DFT results

P4/mcc TaTe4(100) on Fm-3m MgO(100) by r2SCAN+rVV10 with HSE06 band edges (remark: this method failed a lab check: a barrier's change between two metals on one substrate) => n-SBH 5.19 eV, p-SBH 1.50 eV
film of NdPt2(110) (Fd-3m) on SrSnO3(001) (Pnma), fit 2 by r2SCAN+rVV10 (remark: this method failed a lab check: work of separation) => work of separation 2.45 J m⁻²
CuBS2(110) (I-42d) with a MgCO3(10-14) (R-3c) overlayer by r2SCAN+rVV10 with HSE06 band edges => barrier height for holes going from MgCO3 to CuBS2 -3.40 eV, barrier height for electrons going from CuBS2 to MgCO3 1.02 eV
Ho4Pt9Al24 in P-1 by r2SCAN (remark: 4f moments left out) => net spin moment 0.00 μB per atom
film of AlB2(0001) (P6/mmm) on SnO2(100) (P42/mnm) by r2SCAN+rVV10 (remark: this method failed a lab check: work of separation) => work of separation 4.11 J m⁻²
orthorhombic RaLaFe2O5 in Pmma, #51 by r2SCAN => net spin moment 0.00 μB per atom
film of Al(111) (Fm-3m) on ZnF2(101) (P42/mnm) by r2SCAN+rVV10 => shortest film–substrate distance 1.83 Å, interfacial dipole -1.02 eV
film of BaSnO3(110) (Pm-3m) on Sr2Ta2O7(010) (Cmcm) by r2SCAN+rVV10 => work of separation 1.12 J m⁻², shortest film–substrate distance 2.38 Å, interfacial dipole 0.249 eV
film of Ir(100) (Fm-3m) on ScAs(100) (Fm-3m) by r2SCAN+rVV10 => work of separation 3.94 J m⁻², shortest film–substrate distance 2.58 Å, work function of Ir minus that of ScAs 1.39 eV
In0.125Ga0.875As0.8125P0.1875/InxAl1−xP (x = 0.125) heterojunction, coherently strained to (001)-oriented GaAs by HSE06+SOC => barrier height for electrons going from In0.125Ga0.875As0.8125P0.1875 to In0.125Al0.875P -0.134 eV, barrier height for holes going from In0.125Ga0.875As0.8125P0.1875 to In0.125Al0.875P 0.781 eV, computed energy gap of In0.125Ga0.875As0.8125P0.1875 1.30 eV, computed energy gap of In0.125Al0.875P 1.95 eV
P63mc InN(10-10) on F-43m AlP(100) by r2SCAN+rVV10 with HSE06 band edges => barrier height for holes going from InN to AlP -0.437 eV, barrier height for electrons going from AlP to InN -2.02 eV
film of Cu(110) (Fm-3m) on MnPd(110) (P4/mmm), fit 2 by r2SCAN+rVV10 => work of separation 3.07 J m⁻², shortest film–substrate distance 2.39 Å, work function of Cu minus that of MnPd 0.358 eV
film of BaPt on amorphous HfO2 by r2SCAN (remark: a learned potential made the glass; this method failed a lab check: effective work function on HfO₂) => effective metal work function 3.26 eV
Y3Ge5–InAlP2(001) interface by r2SCAN => interface energy -0.291 J m⁻²
film of MoS2(0001) (P63/mmc) on B6As(01-12) (R-3m) by r2SCAN+rVV10 => work of separation 0.845 J m⁻², shortest film–substrate distance 1.91 Å, interfacial dipole 0.595 eV
film of In(001) (I4/mmm) on LaOBr(001) (P4/nmm) by r2SCAN+rVV10 (remark: this method failed a lab check: work of separation) => work of separation 0.238 J m⁻²
Pd4Al9O16 in P-3m1 by r2SCAN => average volume per atom 9.9 Å3/atom
R-3c Al2O3(01-12) on I-42d CuBS2(101) by r2SCAN+rVV10 with HSE06 band edges => barrier height for holes going from Al2O3 to CuBS2 -3.02 eV, barrier height for electrons going from CuBS2 to Al2O3 2.44 eV
In0.5625Ga0.4375As0.9375P0.0625/InxAl1−xAs (x = 0.25) heterojunction, coherently strained to (001)-oriented InP by HSE06+SOC => barrier height for electrons going from In0.5625Ga0.4375As0.9375P0.0625 to In0.25Al0.75As 0.802 eV, barrier height for holes going from In0.5625Ga0.4375As0.9375P0.0625 to In0.25Al0.75As 0.292 eV, computed energy gap of In0.5625Ga0.4375As0.9375P0.0625 0.659 eV, computed energy gap of In0.25Al0.75As 1.75 eV
film of Fe4N(110) (Pm-3m) on LaAlO3(11-20) (R-3c), fit 3 by r2SCAN+rVV10 (remark: this method failed a lab check: work of separation) => work of separation 2.22 J m⁻²
Ba2SnO4(001) (I4/mmm) covered by Au(100) (Fm-3m) by r2SCAN+rVV10 with HSE06 band edges (remark: this method failed a lab check: a barrier's change between two metals on one substrate) => n-SBH 2.47 eV, p-SBH 1.95 eV
film of SrTiO3(100) (Pm-3m) on SiC(100) (F-43m), fit 2 by r2SCAN+rVV10 => shortest film–substrate distance 1.66 Å
CuScS2(11-20) (P3m1) covered by Au(100) (Fm-3m) by r2SCAN+rVV10 with HSE06 band edges (remark: this method failed a lab check: a barrier's change between two metals on one substrate) => n-SBH 0.858 eV, p-SBH 0.991 eV
Fm-3m Pt(111) on C2/m HgCdO2(11-1) by r2SCAN+rVV10 => shortest film–substrate distance 2.07 Å, interfacial dipole 1.08 eV
Fm-3m ErSb(100) on F-43m ZnS(100) by r2SCAN+rVV10 (remark: this method failed a lab check: work of separation) => work of separation 0.685 J m⁻²
rhombohedral Ta3WC3 in R3m, #160 by r2SCAN => E_f -0.55 eV atom⁻¹
Cmc21 BaZnF4(010) on Cm ScAl3N4(010) [wurtzite (11-20)] by r2SCAN+rVV10 => work of separation 0.799 J m⁻², shortest film–substrate distance 1.81 Å, interfacial dipole -0.287 eV
monoclinic Ta4CN in C2/m, #12 by r2SCAN+rVV10 => Wad on Cu(111) (r²SCAN+rVV10) 3.19 J m⁻²
AlInAs2(112) (P-4m2) [zincblende (110)] with a Zn2SnO4(010) (Imma) [spinel (110)] overlayer by r2SCAN+rVV10 with HSE06 band edges => barrier height for holes going from Zn2SnO4 to AlInAs2 -2.09 eV, barrier height for electrons going from AlInAs2 to Zn2SnO4 -0.673 eV
Cu3NbSe4(110) (P-43m) with a La2O3(110) (Ia-3) overlayer by r2SCAN+rVV10 with HSE06 band edges => barrier height for holes going from La2O3 to Cu3NbSe4 -1.18 eV, barrier height for electrons going from Cu3NbSe4 to La2O3 1.58 eV
Al2O3(01-12) (R-3c) with a CdTe(110) (F-43m) overlayer by r2SCAN+rVV10 with HSE06 band edges => barrier height for holes going from CdTe to Al2O3 3.09 eV, barrier height for electrons going from Al2O3 to CdTe -3.81 eV
film of SrMoO4(112) (I41/a) on RbHoO2(10-14) (R-3m) by r2SCAN+rVV10 => work of separation 0.869 J m⁻², shortest film–substrate distance 2.51 Å, interfacial dipole 2.07 eV